First-principles data

An interstitial ruthenium atom in monoclinic HfO$_{2}$ in P2$_{1}$/c (charge +2, spin 1, about Ci symmetry, nucleus: Hf with 7 O at 2.02 to 2.29 Å, 4.73 Å from the atom with the most spin, mean of 2 alike) was studied in PBEsol on HSE06 geometries (remark: the ground state is unsure), where its net spin on the atom (in its Voronoi cell) equals 0.008 electrons. Within r2SCAN on HSE06 geometries, a pair made of phosphorus replacing silicon and phosphorus replacing silicon in β-Si$_{3}$N$_{4}$ in P6$_{3}$/m (charge +1, spin 1/2, about C1 symmetry, nucleus: P with 4 N at 1.58 to 1.67 Å, part of the defect, 3.11 Å from the atom with the most spin) (remark: this charge is never the stable one) is found to have a net spin on the atom (in its Voronoi cell) of 0.050 electrons. Within DD-PBE0 on HSE06 geometries, Si on C's site next to a vacancy of C in 4H-SiC in P63mc (4H polytype, charge +1, spin 1/2, on the quasi-cubic site of C and the quasi-cubic site of C, about C1 symmetry, nucleus: Si with 4 Si at 2.16 to 2.21 Å, part of the defect, 3.5 Å from the atom with the most spin) is found to have a net spin on the atom (in its Voronoi cell) of 0.022 electrons. S on Si's site next to a vacancy of Si in diamond cubic Si in Fd-3m (charge -1, spin 1/2, about Cs symmetry, nucleus: Si with 4 Si at 2.36 Å, 4.09 Å from the atom with the most spin, mean of 2 alike) was studied in DD-PBE0 on HSE06 geometries (remark: sensitive to the k-mesh), where its net spin on the atom (in its Voronoi cell) equals 0.016 electrons. A pair made of carbon replacing oxygen and carbon replacing oxygen in alpha-quartz SiO$_{2}$ in P3$_{2}$21 (charge -1, spin 1/2, about C1 symmetry, nucleus: Si with 3 O at 1.62 to 1.64 Å and 1 C at 1.80 Å, 1.8 Å from the atom with the most spin) was studied in PBEsol on HSE06 geometries, where its net spin on the atom (in its Voronoi cell) equals 0.030 electrons. Interstitial germanium in Ge (at the measured lattice, charge +1, spin 1/2, about Cs symmetry, nucleus: Ge with 4 Ge at 2.41 to 2.45 Å, 2.41 Å from the atom with the most spin) was studied in DD-PBE0 on HSE06 geometries (remark: this charge is never the stable one), where its net spin on the atom (in its Voronoi cell) equals 0.051 electrons. Within r2SCAN on HSE06 geometries, a pair made of nitrogen replacing arsenic and an arsenic vacancy in GaAs (charge 0, spin 1/2, about C1 symmetry, nucleus: Ga with 4 As at 2.45 to 2.46 Å, 4.09 Å from the atom with the most spin) (remark: this charge is never the stable one) is found to have a net spin on the atom (in its Voronoi cell) of 0.022 electrons. Within hybrid DFT (HSE06), arsenic replacing oxygen in monoclinic ZrO$_{2}$ in P2$_{1}$/c (charge +2, spin 1/2, on the O site with 3 Zr at a mean 2.09 Å, about C1 symmetry, nucleus: Zr with 6 O at 2.05 to 2.21 Å and 1 As at 2.58 Å, 2.58 Å from the atom with the most spin) (remark: this charge is never the stable one) is found to have a net spin on the atom (in its Voronoi cell) of 0.057 electrons, a net s spin on the atom (in its PAW sphere) of 0.005 electrons, a net p spin on the atom (in its PAW sphere) of 0.002 electrons, a net d spin on the atom (in its PAW sphere) of 0.031 electrons and a net f spin on the atom (in its PAW sphere) of 0.001 electrons. An oxygen vacancy in A-La$_{2}$O$_{3}$ (charge +1, spin 1/2, on the O site with 6 La at a mean 2.73 Å, about D3d symmetry, nucleus: La with 7 O at 2.35 to 2.75 Å, 3.82 Å from the atom with the most spin, mean of 6 alike) was studied in r2SCAN on HSE06 geometries, where its net spin on the atom (in its Voronoi cell) equals 0.001 electrons. Within r2SCAN on HSE06 geometries, an interstitial hydrogen atom in bixbyite Y$_{2}$O$_{3}$ (charge 0, spin 1/2, about C3 symmetry, nucleus: Y with 6 O at 2.25 to 2.33 Å, 4.43 Å from the atom with the most spin, mean of 3 alike) (remark: this charge is never the stable one) is found to have a net spin on the atom (in its Voronoi cell) of 0.001 electrons. Iron replacing silicon in orthorhombic Si$_{2}$N$_{2}$O in Cmc2$_{1}$ (charge -2, spin 2, about C1 symmetry, nucleus: Fe with 1 O at 1.88 Å and 3 N at 1.98 Å, part of the defect and with the most spin) was studied in r2SCAN on HSE06 geometries, where its net spin on the atom (in its Voronoi cell) equals 3.542 electrons. Within hybrid DFT (HSE06), a vacancy of Hf next to a vacancy of O in HfZrO4 in Pc (polar orthorhombic phase, Hf and Zr in alternate (001) planes, charge -1, spin 1/2, on the O site with 2 Hf and 1 Zr at a mean 2.11 Å, about C1 symmetry, nucleus: Hf with 8 O at 2.05 to 2.70 Å, 2.7 Å from the atom with the most spin) (remark: this charge is never the stable one) is found to have a net spin on the atom (in its Voronoi cell) of -0.008 electrons, a net p spin on the atom (in its PAW sphere) of -0.001 electrons and a net d spin on the atom (in its PAW sphere) of -0.007 electrons. A vacancy of Zr in ZrSiO4 in I41/amd (charge +1, spin 1/2, about C1 symmetry, nucleus: Zr with 8 O at 2.00 to 2.38 Å, 2.38 Å from the atom with the most spin) was studied in hybrid DFT (HSE06) (remark: the state is in doubt), where its net spin on the atom (in its Voronoi cell) equals -0.009 electrons, its net s spin on the atom (in its PAW sphere) equals -0.002 electrons, its net p spin on the atom (in its PAW sphere) equals -0.001 electrons and its net d spin on the atom (in its PAW sphere) equals -0.006 electrons.